Calculated properties

Q: What does r2SCAN give for LiSbSe₂ in No. 59?
A: The relative energy vs. I41/amd ordering is 7.363 meV atom⁻¹.

Task: estimate the r²SCAN+D3(BJ) result for sodium bismuth sulfide in No. 66.
Answer: relative energy vs. I41/amd ordering -9.216 meV atom⁻¹